Calculated properties

When the (010) surface of SrMgZn2F8 [Cmmm] (10.6 Å film) is calculated with DFT-PBEsol, the surface energy is 0.4 J/m². When Vac(Pd)⁰ (site 1 of 5) in Pd₁₂Zr₃Mg [P4/mmm] (32-atom supercell) is calculated with DFT-r2SCAN, the mean outward shift of the defect site's first shell of neighbours is -0.017 Å and the largest shift of a host atom is 0.031 Å. We ran DFT-PBEsol on Cr substituting for Pt in VPt3 [Pm-3m] (1 in 24) (remark: doubtful) and found that its density of states within about 0.4 eV of the Fermi level is 1.019 states/eV per atom, its spin polarisation near the Fermi level is 59.28 %, its net spin moment of the cell is 7.695 μB and its largest spin moment on one atom is 2.069 μB. When Hf(Sn) in Ruddlesden–Popper Sn₂Ba₃O₇ (1-in-4 replacement) is calculated with DFT-HSE06 (remark: doubtful: it includes the strain energy of another functional's geometry), the substitution energy is -6.3 eV. We ran DFT-PBEsol on the (001) surface of FeZn2 [Cmcm] (12.6 Å film) and found that its surface energy is 1.5 J/m². When Ni3Si [Pm-3m] is calculated with LDA (VWN), the density of states within about 0.4 eV of the Fermi level is 0.629 states/eV per atom. When AlCuPtZr [F-43m] is calculated with DFT-r2SCAN, the energy of formation is -0.8 eV per atom. When LaPdAgSn2 [P4/nmm] is calculated with DFT-PBEsol, the density of states within about 0.4 eV of the Fermi level is 0.429 states/eV per atom. We ran DFT-HSE06 on the (001) surface of RhYMg [Pnma] (12.7 Å thick) and found that its work function is 3.1 eV. We ran DFT-PBEsol on W₃V₂Ta [P4/mmm] and found that its volume is 15 Å³ per atom. We ran DFT (LDA) on a neutral Ir interstitial in Mg2IrSi2 [P4/mbm] (40-atom cell, from the pure elements) (remark: doubtful: it includes the strain energy of another functional's geometry) and found that its defect formation energy is -0.7 eV. We ran DFT-HSE06 on Hᵢ⁰ in Al₁₁Hf₅ [P4mm] (32-atom supercell) and found that its density of states within about 0.4 eV of the Fermi level is 0.271 states/eV per atom.